According to r2SCAN, RuAgLa₂O₆ (space group P2₁/c) has a calculated VBM–CBM gap of 1.10 eV.